Relaxed structures from a DFT study of O on As's site next to Si on Al's site in AlAs (F-43m)

They can include metastable forms and reference structures, such as a clean host or a free molecule. Learned potentials proposed many of the starting structures, and made any amorphous part.

A periodic cell (Al127As127OSi, charge +2), relaxed in DD-r2SCAN (12.1% exact exchange):
256
Lattice="-11.335 11.335 11.335 11.335 -11.335 11.335 11.335 11.335 -11.335" pbc="T T T"
As 7.101 7.094 -7.096
As 9.921 9.933 -7.097
Al 16.976 5.674 -5.672
Al 8.52 8.508 -5.675
Al 14.155 8.512 -5.676
As 4.299 7.107 -4.264
As 9.932 7.087 -4.262
As 15.564 7.088 -4.254
As 7.097 9.921 -4.254
As 7.073 15.572 -4.257
Al 3.144 5.359 -3.128
Al 16.984 2.83 -2.826
Al 8.541 5.655 -2.845
Al 14.157 5.665 -2.831
Al 5.742 8.486 -2.819
Al 11.344 8.512 -2.845
Al 8.52 11.343 -2.84
Al 5.651 14.156 -2.835
Al 2.834 17.004 -2.834
As 7.101 1.403 -1.405
As 18.419 1.432 -1.412
As 4.298 4.225 -1.381
As 9.931 4.241 -1.411
As 15.567 4.244 -1.411
As 7.141 7.083 -1.415
As 12.744 7.083 -1.415
As 4.299 9.931 -1.439
As 9.932 9.929 -1.419
As 1.411 12.761 -1.412
As 7.101 12.764 -1.426
As 4.252 15.585 -1.418
As 1.419 18.42 -1.415
Al 5.654 0.005 0.003
Al 16.999 0.006 0.007
Al 22.659 -0.001 0.002
Al 8.517 2.827 0.006
Al 14.159 2.822 0.013
Al 2.785 2.855 0.005
Al 5.738 5.679 -0.012
Al 11.345 5.654 0.014
Al 16.976 5.661 0.007
Al 8.541 8.513 0.012
Al 14.157 8.499 0.003
Al 5.717 11.371 0.021
Al 2.839 14.181 0.005
Al 3.144 8.795 0.309
As 1.361 4.453 1.215
As 1.413 -1.411 1.412
As 7.077 -1.412 1.421
As 12.751 -1.422 1.421
As 18.408 -1.41 1.43
As 4.23 1.443 1.403
As 9.923 1.405 1.429
As 15.574 1.405 1.435
As 7.095 4.244 1.423
As 12.743 4.221 1.447
As 18.407 4.253 1.415
As 4.298 7.049 1.443
As 9.931 7.079 1.427
As 15.567 7.078 1.424
As 1.384 9.933 1.444
As 7.105 9.921 1.423
As 12.746 9.92 1.42
As 4.255 12.754 1.417
As 1.411 15.585 1.411
Al 0.004 2.943 2.725
Al 5.664 -2.827 2.841
Al 16.986 -2.832 2.847
Al 2.82 0.019 2.823
Al 8.493 0.002 2.838
Al 19.836 0.016 2.83
Al 5.654 2.838 2.83
Al 16.993 2.829 2.838
Al 2.785 5.663 2.812
Al 8.517 5.661 2.84
Al 14.159 5.654 2.846
Al 11.342 8.501 2.845
Al 8.516 11.346 2.847
Al -0.001 14.16 2.817
Al 5.672 14.178 2.841
Al 2.827 17.006 2.828
Al -0.002 19.84 2.827
Al 14.157 -0.015 2.854
Al 11.335 2.791 2.876
Al -0.026 8.478 2.857
Al 5.715 8.517 2.871
Al 2.85 11.365 2.867
As 4.235 -1.405 4.241
As 7.074 1.42 4.248
As 1.398 1.488 4.179
As -1.416 4.265 4.226
As 4.23 4.265 4.224
As -1.414 15.577 4.238
As 4.239 15.586 4.244
As 1.413 18.422 4.243
As 7.086 -4.249 4.27
As 9.913 -1.429 4.26
As 15.55 -1.437 4.297
As 12.735 1.342 4.326
As 18.408 1.412 4.255
As 9.923 4.239 4.263
As 15.574 4.233 4.262
As 1.413 7.085 4.253
As 7.101 7.072 4.265
As 12.75 7.08 4.26
As -1.426 9.917 4.251
As 4.254 9.916 4.255
As 9.92 9.918 4.258
As 1.406 12.756 4.257
As 7.083 12.754 4.253
Al 0.003 0.043 5.624
Al 2.82 2.845 5.648
Al -5.618 16.982 5.632
Al 11.338 -5.642 5.662
Al 14.119 -2.868 5.696
Al 8.482 -2.805 5.677
Al 5.645 0.01 5.657
Al 16.993 -0.007 5.675
Al -2.834 2.838 5.652
Al 8.493 2.829 5.665
Al 14.157 2.813 5.682
Al -0.011 5.666 5.668
Al 5.654 5.665 5.662
Al 11.334 5.666 5.676
Al 16.999 5.661 5.661
Al -2.843 8.492 5.667
Al 2.833 8.498 5.675
Al 8.509 8.505 5.682
Al 14.165 8.498 5.674
Al -5.664 11.325 5.663
Al -0.002 11.325 5.672
Al 5.671 11.34 5.677
Al 11.333 11.33 5.678
Al -2.819 14.156 5.656
Al 2.833 14.172 5.672
Al 8.49 14.17 5.676
Al 0.006 16.997 5.655
Al 11.304 -0.089 5.757
As 9.91 -4.239 7.137
As 1.405 -1.39 7.058
As 7.053 -1.416 7.084
As -1.414 1.43 7.07
As 4.235 1.427 7.073
As 9.913 1.407 7.096
As 15.55 1.371 7.104
As 7.077 4.246 7.08
As 12.751 4.246 7.09
As 1.414 4.255 7.079
As -7.082 7.081 7.082
As -1.427 7.079 7.084
As 4.25 7.083 7.085
As 9.919 7.082 7.093
As -4.253 9.914 7.084
As 1.414 9.911 7.086
As 7.082 9.918 7.089
As 12.749 9.917 7.092
As -7.081 12.748 7.087
As -1.415 12.745 7.085
As 4.243 12.748 7.085
As 9.909 12.752 7.086
As -4.23 15.58 7.082
As 1.411 15.583 7.083
As 7.05 15.582 7.069
As 12.66 -1.627 7.295
Al 11.309 -8.525 8.525
Al 8.439 -5.695 8.505
Al 5.636 -2.835 8.503
Al 2.82 0.008 8.491
Al 8.482 -0.009 8.472
Al 14.119 -0.028 8.536
Al -0.002 2.841 8.497
Al 5.664 2.826 8.494
Al 11.324 2.844 8.501
Al -2.846 5.66 8.5
Al 2.833 5.663 8.5
Al 8.491 5.669 8.499
Al -5.67 8.498 8.501
Al -0.004 8.491 8.501
Al 5.665 8.501 8.505
Al 11.331 8.501 8.511
Al -8.502 11.327 8.505
Al -2.826 11.321 8.498
Al 2.83 11.329 8.505
Al 8.492 11.336 8.511
Al -5.62 14.132 8.485
Al 0.007 14.158 8.501
Si 11.23 -3.057 8.725
O 11.855 -4.132 9.8
As 9.916 -7.048 9.892
As 7.054 -4.252 9.92
As 9.909 -1.47 9.906
As 4.229 -1.413 9.915
As 1.413 1.425 9.915
As 7.086 1.398 9.917
As 4.253 4.246 9.917
As -1.418 4.256 9.916
As 9.909 4.251 9.917
As -4.255 7.083 9.918
As 1.419 7.083 9.918
As 7.08 7.085 9.92
As -7.085 9.917 9.92
As -1.416 9.91 9.92
As 4.253 9.921 9.922
As 9.908 9.919 9.924
As 1.415 12.743 9.922
Al 11.283 -5.351 11.018
Al 8.502 -8.477 11.333
Al 0.006 0.013 11.341
Al 5.641 0.005 11.328
Al 11.337 0.006 11.309
Al -2.825 2.847 11.342
Al 2.827 2.839 11.332
Al 8.496 2.828 11.326
Al -5.668 5.671 11.338
Al -0.004 5.674 11.332
Al 5.667 5.665 11.332
Al 11.331 5.67 11.329
Al -8.502 8.502 11.339
Al -2.844 8.504 11.334
Al 2.834 8.501 11.333
Al 8.489 8.503 11.342
Al -0.001 11.327 11.336
Al 8.439 -2.837 11.362
As 9.919 -9.894 12.738
As 9.916 -4.224 12.715
As 9.91 1.393 12.736
As 7.085 4.245 12.747
As 9.917 7.087 12.746
As 7.05 -1.401 12.756
As -1.414 1.429 12.761
As 4.239 1.424 12.752
As -4.25 4.255 12.757
As 1.411 4.257 12.753
As -7.082 7.086 12.757
As -1.426 7.086 12.752
As 4.252 7.086 12.753
Al 8.502 -5.666 14.144
Al 5.65 -2.842 14.173
Al 2.833 -0.004 14.166
Al 8.49 -0.008 14.168
Al 5.672 2.826 14.16
Al -0.001 2.85 14.178
Al -2.839 5.677 14.174
Al 2.839 5.663 14.157
Al 8.51 5.661 14.155
Al -0.011 8.502 14.158
As 7.085 -4.255 15.571
As 4.243 -1.417 15.59
As 1.406 1.411 15.582
As 7.083 1.415 15.584
As -1.424 4.267 15.61
As 4.255 4.25 15.583
As 1.411 7.08 15.576
Al 2.85 2.801 16.973
As 1.384 4.223 18.404
As 1.413 1.415 21.252

A periodic cell (Al127As127OSi, charge +1, net moment 1 μB), relaxed in DD-r2SCAN (12.1% exact exchange):
256
Lattice="-11.335 11.335 11.335 11.335 -11.335 11.335 11.335 11.335 -11.335" pbc="T T T"
Al 11.709 8.636 -8.636
Al 8.53 11.301 -8.523
As 10.066 9.904 -7.211
As 7.107 7.099 -7.098
As 12.795 7.087 -7.086
As 7.119 12.74 -7.109
Al 5.684 5.673 -5.673
Al 11.337 5.682 -5.681
Al 8.581 8.51 -5.742
Al 5.687 11.334 -5.679
As 12.748 4.259 -4.259
As 4.26 7.08 -4.252
As 9.927 7.093 -4.262
As 7.135 9.91 -4.299
As 4.263 12.754 -4.256
As 7.081 4.248 -4.248
Al 5.696 8.501 -2.86
Al 5.666 2.826 -2.826
Al 11.329 2.838 -2.838
Al 16.973 2.849 -2.848
Al 2.837 5.666 -2.827
Al 8.502 5.671 -2.841
Al 14.158 5.666 -2.824
Al 11.337 8.505 -2.833
Al 2.843 11.336 -2.838
Al 8.505 11.332 -2.84
Al 5.663 14.177 -2.832
Al 2.824 17.078 -2.753
As 7.075 1.408 -1.407
As 12.748 1.42 -1.42
As 18.383 1.43 -1.429
As 4.225 4.215 -1.404
As 9.91 4.251 -1.417
As 15.575 4.253 -1.409
As 1.422 7.089 -1.418
As 7.077 7.071 -1.418
As 12.745 7.086 -1.411
As 4.269 9.913 -1.435
As 9.914 9.915 -1.415
As 1.419 12.751 -1.419
As 7.084 12.753 -1.424
As 4.242 15.598 -1.407
As 1.43 18.547 -1.268
Al 5.653 -0.006 0.006
Al 11.333 0.002 -0.001
Al 16.984 0.001 -0.001
Al 2.81 2.804 0.035
Al 8.493 2.829 0.004
Al 14.16 2.833 0.005
Al 5.655 5.648 0.002
Al 11.328 5.665 0.003
Al 2.844 8.507 -0.004
Al 8.496 8.491 -0.001
Al 5.67 11.333 -0.006
Al 2.829 14.168 0.003
Al 0.005 17.016 0.006
As 7.078 -1.422 1.423
As 12.754 -1.414 1.415
As 18.413 -1.412 1.413
As 4.122 1.269 1.431
As 9.919 1.42 1.421
As 15.58 1.418 1.424
As 7.035 4.2 1.426
As 1.412 4.256 1.413
As 12.748 4.252 1.422
As -1.419 7.089 1.424
As 4.252 7.081 1.415
As 9.899 7.066 1.422
As 1.414 9.915 1.415
As 7.083 9.914 1.414
As 4.248 12.747 1.411
As -1.421 12.751 1.421
As 1.422 15.591 1.423
As -1.269 18.547 1.431
O 1.809 -1.81 1.811
Al 2.698 -0.374 2.699
Al 11.336 -2.83 2.831
Al 16.999 -2.834 2.835
Al 8.501 -0.003 2.83
Al 14.163 0.005 2.845
Al 0.034 2.804 2.812
Al 5.591 2.754 2.825
Al 11.333 2.838 2.844
Al 17.003 2.828 2.838
Al 8.474 5.638 2.835
Al -2.829 5.666 2.838
Al 2.833 5.671 2.835
Al 14.169 5.664 2.838
Al -0.006 8.507 2.845
Al 5.67 8.498 2.835
Al 11.329 8.49 2.829
Al -2.839 11.336 2.844
Al 2.83 11.334 2.831
Al 8.501 11.331 2.826
Al 0.002 14.168 2.83
Al 5.669 14.16 2.825
Al -2.754 17.078 2.825
Al 5.698 -2.861 2.861
Al 2.86 16.971 2.861
As 1.43 1.269 4.124
As 12.757 -4.246 4.247
As 4.247 -1.461 4.249
As 9.923 -1.41 4.25
As 7.072 1.407 4.243
As -1.405 4.215 4.226
As 4.236 4.227 4.237
As 4.245 9.912 4.247
As 9.916 9.912 4.246
As 1.41 12.747 4.25
As 7.081 12.745 4.241
As -1.408 15.598 4.243
As 7.11 -4.267 4.267
As 15.588 -1.415 4.253
As 12.756 1.436 4.27
As 9.915 4.257 4.264
As 15.59 4.253 4.261
As -4.253 7.08 4.261
As 1.414 7.081 4.253
As 7.081 7.075 4.256
As 12.749 7.083 4.254
As -1.436 9.913 4.27
As -4.258 12.754 4.264
As 4.266 15.559 4.267
Al 2.824 2.754 5.593
Al 5.671 -5.672 5.672
Al 11.333 -5.657 5.657
Al 2.86 -2.861 5.699
Al 8.509 -2.824 5.67
Al 14.172 -2.834 5.671
Al 0.005 -0.006 5.654
Al 5.653 -0.003 5.654
Al 11.337 0.007 5.671
Al -2.827 2.827 5.667
Al 8.492 2.832 5.664
Al 14.169 2.861 5.697
Al 0 5.648 5.656
Al -5.674 5.674 5.685
Al 5.661 5.65 5.662
Al 11.335 5.679 5.688
Al -2.861 8.501 5.697
Al 2.834 8.498 5.671
Al 8.506 8.497 5.67
Al -5.68 11.334 5.688
Al -0.007 11.333 5.671
Al 5.656 11.337 5.657
Al -2.833 14.177 5.664
Al 2.823 14.16 5.67
As 1.425 4.2 7.036
As 7.084 -7.085 7.086
As 12.757 -7.075 7.075
As 4.266 -4.267 7.111
As 9.925 -4.241 7.082
As 1.422 -1.422 7.08
As 7.075 -1.414 7.076
As 12.756 -1.413 7.084
As -1.408 1.408 7.076
As 4.242 1.408 7.073
As 9.916 1.424 7.085
As -4.249 4.248 7.082
As 7.086 4.253 7.087
As 12.759 4.299 7.136
As -7.099 7.099 7.108
As -1.419 7.071 7.079
As 4.255 7.075 7.083
As 9.93 7.109 7.121
As -4.3 9.91 7.136
As 1.413 9.914 7.084
As 7.074 9.912 7.075
As -7.11 12.74 7.12
As 4.24 12.745 7.083
As -1.425 12.753 7.085
Al 11.273 -8.449 8.45
Al 8.449 11.396 8.45
Al 8.485 -5.639 8.487
Al 5.669 -2.824 8.511
Al 11.339 -2.826 8.503
Al 2.829 -0.003 8.502
Al 8.496 0.005 8.497
Al 0.003 2.829 8.495
Al 5.663 2.832 8.494
Al 11.338 2.841 8.506
Al 2.834 5.638 8.475
Al -2.843 5.671 8.503
Al 8.508 5.669 8.509
Al -0.002 8.491 8.497
Al 5.668 8.497 8.508
Al 11.369 8.524 8.531
Al -8.525 11.301 8.531
Al -2.842 11.332 8.506
Al 2.825 11.331 8.503
Al -5.743 8.51 8.582
As 12.673 -9.895 9.895
As 9.904 -7.048 9.906
As 7.081 -4.241 9.926
As 4.248 -1.41 9.924
As 9.914 -1.414 9.915
As 1.419 1.42 9.92
As 7.084 1.425 9.918
As -1.419 4.251 9.911
As 4.263 4.257 9.917
As 9.927 4.26 9.928
As -4.263 7.093 9.928
As 1.421 7.066 9.9
As 7.119 7.109 9.931
As -1.416 9.915 9.916
As 4.245 9.912 9.917
As 9.894 9.996 9.895
As -7.213 9.904 10.067
Si 11.195 -11.196 11.196
Al 8.449 -8.449 11.275
Al 5.656 -5.657 11.334
Al 11.333 -5.65 11.334
Al 2.83 -2.83 11.337
Al 8.501 -2.826 11.34
Al -0.002 0.002 11.334
Al 5.67 0.007 11.338
Al 11.333 0.001 11.334
Al -2.839 2.838 11.33
Al 2.843 2.838 11.334
Al 8.505 2.841 11.339
Al -5.682 5.682 11.339
Al 0.002 5.665 11.329
Al 5.687 5.679 11.337
Al -2.834 8.505 11.338
Al 2.828 8.49 11.331
Al 8.53 8.524 11.37
Al -8.637 8.636 11.71
As 9.894 -9.895 12.675
As -1.421 1.42 12.749
As -4.26 4.259 12.75
As 1.421 4.252 12.749
As -1.412 7.086 12.746
As 7.074 -7.075 12.758
As 4.245 -4.246 12.758
As 1.414 -1.414 12.755
As 7.083 -1.413 12.757
As 4.269 1.436 12.757
As 7.135 4.299 12.761
As -7.088 7.087 12.796
As 4.253 7.083 12.75
Al 5.67 -2.834 14.173
Al 2.844 0.005 14.164
Al 0.004 2.833 14.161
Al 5.696 2.86 14.17
Al -2.826 5.666 14.16
Al 2.837 5.664 14.17
As 4.252 -1.415 15.589
As 1.422 1.418 15.581
As -1.41 4.253 15.576
As 4.26 4.253 15.591
Al 2.834 -2.834 17
Al -0.002 0.001 16.985
Al -2.85 2.849 16.975
Al 2.837 2.828 17.005
As 1.412 -1.412 18.414
As -1.431 1.43 18.384

A periodic cell (Al127As127OSi), relaxed in DD-r2SCAN (12.1% exact exchange):
256
Lattice="-11.335 11.335 11.335 11.335 -11.335 11.335 11.335 11.335 -11.335" pbc="T T T"
Al 11.72 8.642 -8.642
Al 8.559 11.334 -8.551
As 10.065 9.907 -7.219
As 7.11 7.101 -7.101
As 12.789 7.08 -7.08
As 7.122 12.738 -7.112
Al 8.587 8.517 -5.752
Al 5.687 5.677 -5.676
Al 11.34 5.678 -5.678
Al 5.691 11.337 -5.684
As 12.749 4.255 -4.255
As 4.26 7.079 -4.253
As 9.926 7.094 -4.264
As 7.136 9.909 -4.301
As 4.264 12.753 -4.257
As 7.081 4.249 -4.249
Al 5.698 8.501 -2.863
Al 5.66 2.828 -2.828
Al 11.33 2.835 -2.835
Al 16.98 2.844 -2.844
Al 2.837 5.659 -2.83
Al 8.502 5.673 -2.843
Al 14.161 5.664 -2.824
Al 11.338 8.506 -2.836
Al 2.843 11.337 -2.838
Al 8.506 11.333 -2.845
Al 5.662 14.179 -2.832
Al 2.817 17.087 -2.747
As 7.07 1.408 -1.407
As 12.75 1.418 -1.418
As 18.389 1.432 -1.432
As 4.222 4.213 -1.402
As 9.909 4.25 -1.417
As 15.577 4.253 -1.409
As 1.422 7.084 -1.417
As 7.077 7.071 -1.418
As 12.745 7.086 -1.412
As 4.269 9.912 -1.435
As 9.915 9.915 -1.416
As 1.419 12.751 -1.42
As 7.084 12.753 -1.425
As 4.241 15.599 -1.408
As 1.428 18.554 -1.269
Al 5.644 -0.007 0.007
Al 11.333 0.001 -0.001
Al 17 0.001 -0.001
Al 2.784 2.775 0.001
Al 8.49 2.828 0.003
Al 14.165 2.832 0.006
Al 5.651 5.643 -0.002
Al 11.328 5.664 0.003
Al 2.843 8.502 -0.006
Al 8.496 8.491 -0.002
Al -0.001 11.336 -0.001
Al 5.67 11.332 -0.006
Al 2.829 14.171 0.004
Al 0.007 17.026 0.007
Si 0.077 -0.077 0.078
As 7.076 -1.423 1.423
As 12.756 -1.414 1.414
As 18.43 -1.41 1.41
As 4.115 1.269 1.429
As 9.918 1.42 1.42
As 15.585 1.417 1.423
As 1.409 4.24 1.41
As 7.033 4.199 1.426
As 12.749 4.252 1.422
As -1.418 7.084 1.423
As 4.249 7.077 1.415
As 9.899 7.066 1.423
As 1.414 9.914 1.414
As 7.083 9.913 1.415
As 4.248 12.747 1.41
As -1.42 12.751 1.42
As 1.422 15.593 1.423
As -1.27 18.554 1.429
O 1.904 -1.905 1.905
Al 2.692 -0.385 2.693
Al 11.337 -2.83 2.83
Al 17.011 -2.825 2.825
Al 8.498 -0.004 2.83
Al 14.168 0.007 2.844
Al 5.582 2.747 2.818
Al 0 2.775 2.784
Al 11.333 2.838 2.844
Al 17.01 2.831 2.838
Al 8.472 5.637 2.834
Al -2.831 5.659 2.838
Al 2.824 5.658 2.825
Al 14.168 5.667 2.841
Al -0.007 8.502 2.844
Al 5.667 8.494 2.834
Al 11.328 8.492 2.833
Al -2.839 11.337 2.844
Al 2.829 11.332 2.83
Al 8.503 11.329 2.831
Al 0.003 14.171 2.83
Al 5.67 14.159 2.826
Al -2.748 17.087 2.818
Al 5.692 -2.862 2.862
Al 2.861 16.978 2.862
As 1.428 1.269 4.116
As 12.757 -4.245 4.245
As 9.923 -1.41 4.249
As 15.592 -1.415 4.25
As 7.07 1.409 4.242
As -1.403 4.213 4.223
As 4.233 4.225 4.234
As 4.245 9.912 4.245
As 1.41 12.747 4.249
As 7.082 12.744 4.242
As -1.409 15.599 4.242
As 7.11 -4.267 4.267
As 4.255 -1.454 4.255
As 12.757 1.435 4.269
As 9.916 4.258 4.264
As 15.59 4.254 4.261
As -4.254 7.079 4.261
As 1.414 7.077 4.25
As 7.081 7.074 4.256
As 12.749 7.085 4.258
As -1.436 9.912 4.269
As 9.917 9.913 4.251
As -4.258 12.753 4.264
As 4.266 15.559 4.267
Al 0.007 -0.007 5.644
Al 2.817 2.747 5.583
Al 5.673 -5.673 5.674
Al 11.337 -5.66 5.66
Al 2.861 -2.862 5.693
Al 8.511 -2.826 5.671
Al 14.175 -2.834 5.668
Al 5.656 -0.006 5.657
Al 11.337 0.007 5.671
Al -2.829 2.828 5.66
Al 8.491 2.832 5.662
Al 14.168 2.863 5.698
Al -0.003 5.644 5.651
Al 5.658 5.647 5.659
Al -5.677 5.677 5.688
Al 11.332 5.684 5.692
Al -2.863 8.501 5.698
Al 2.833 8.494 5.668
Al 8.504 8.497 5.676
Al -5.684 11.337 5.692
Al -0.007 11.332 5.671
Al 5.659 11.332 5.66
Al -2.833 14.179 5.662
Al 2.826 14.159 5.671
As 1.425 4.199 7.034
As 7.085 -7.085 7.086
As 12.751 -7.077 7.077
As 4.266 -4.267 7.111
As 9.925 -4.242 7.082
As 1.422 -1.423 7.077
As 7.08 -1.414 7.08
As 12.757 -1.414 7.084
As -1.408 1.408 7.071
As 4.241 1.409 7.071
As 9.917 1.425 7.085
As -4.249 4.249 7.082
As 7.086 4.253 7.086
As 12.76 4.301 7.136
As -7.102 7.101 7.11
As -1.419 7.071 7.077
As 4.255 7.074 7.082
As 9.932 7.112 7.122
As -4.302 9.909 7.136
As 1.414 9.913 7.084
As 7.077 9.918 7.077
As -7.113 12.738 7.122
As 4.242 12.744 7.082
As -1.426 12.753 7.085
Al 11.292 -8.474 8.474
Al 8.491 -5.646 8.491
Al 5.67 -2.826 8.511
Al 11.341 -2.83 8.503
Al 2.829 -0.003 8.499
Al 8.499 0.005 8.5
Al 0.002 2.828 8.49
Al 5.662 2.832 8.492
Al 11.337 2.845 8.507
Al 2.834 5.637 8.472
Al -2.844 5.673 8.503
Al 8.506 5.675 8.507
Al -0.002 8.491 8.497
Al 5.675 8.497 8.505
Al -2.845 11.333 8.507
Al 2.83 11.329 8.503
Al 8.473 11.377 8.474
Al -5.753 8.517 8.588
Al 11.335 8.551 8.56
Al -8.551 11.334 8.56
As 12.627 -9.92 9.921
As 9.903 -7.054 9.903
As 7.082 -4.242 9.926
As 4.248 -1.41 9.923
As 9.916 -1.415 9.917
As 1.419 1.42 9.919
As 7.084 1.425 9.918
As -1.418 4.25 9.91
As 4.264 4.258 9.917
As 9.927 4.264 9.928
As -4.265 7.094 9.927
As 1.422 7.066 9.9
As 7.122 7.112 9.933
As -1.417 9.915 9.915
As 4.25 9.913 9.918
As 9.92 10.042 9.921
As -7.22 9.907 10.066
Al 8.473 -8.474 11.293
Al 5.659 -5.66 11.338
Al 11.333 -5.666 11.334
Al 2.829 -2.83 11.338
Al 8.503 -2.83 11.341
Al -0.001 0.001 11.334
Al 5.67 0.007 11.338
Al -2.836 2.835 11.33
Al 2.843 2.838 11.333
Al 8.506 2.845 11.338
Al -5.679 5.678 11.341
Al 0.002 5.664 11.329
Al 5.691 5.684 11.333
Al -2.837 8.506 11.339
Al 2.833 8.492 11.329
Al 8.559 8.551 11.336
Al -8.643 8.642 11.72
As 9.92 -9.92 12.628
As -4.255 4.255 12.75
As 1.422 4.252 12.75
As -1.412 7.086 12.745
As 7.077 -7.077 12.752
As 4.245 -4.245 12.758
As 1.414 -1.414 12.757
As 7.083 -1.414 12.757
As -1.419 1.418 12.751
As 4.269 1.435 12.758
As 7.136 4.301 12.761
As -7.08 7.08 12.789
As 4.257 7.085 12.75
Al 5.667 -2.834 14.176
Al 2.843 0.007 14.168
Al 0.006 2.832 14.166
Al 5.698 2.863 14.169
Al -2.824 5.664 14.161
Al 2.84 5.667 14.169
As 4.249 -1.415 15.593
As 1.422 1.417 15.586
As -1.41 4.253 15.577
As 4.26 4.254 15.591
Al 2.824 -2.825 17.012
Al -0.002 0.001 17.001
Al -2.844 2.844 16.981
Al 2.837 2.831 17.011
As 1.409 -1.41 18.431
As -1.432 1.432 18.389
